Computed values

[PET-MAD-S 1.6 (machine-learned potential)] Mo4SeS3Te4, free-standing 2D crystal (remark: doubtful: the cell and its end members may not have kept one structure): alloy formation energy referenced to the corresponding MoSTe and MoSeTe sheets = -3.363 meV atom⁻¹
[DFT-LDA] Mo2SeSTe2, free-standing 2D crystal (remark: doubtful: it includes the strain energy of another functional's geometry): alloy formation energy referenced to the corresponding MoSTe and MoSeTe sheets = -2.961 meV atom⁻¹